Computed values

Calculations on thermal ALD of Cu on Cu(111) from [CuCl]3, then O2, then H2 (doses: 10 Pa for 2 s then 100 Pa for 10 s then 100 Pa for 10 s, with 5 s purges) with a mean-field microkinetic model on rev-vdW-DF2 (worse than guessing on published processes) (remark: this model missed its lab check; growth may be false or begin too cold, as the functionals may put it too far downhill; saturation is unsure, as dense layers rebuild the surface; no growth of Cu, with solid Cu2O favoured) yield a net number of Cu atoms deposited per unit area per cycle at 100 °C of 0.00 atoms/nm².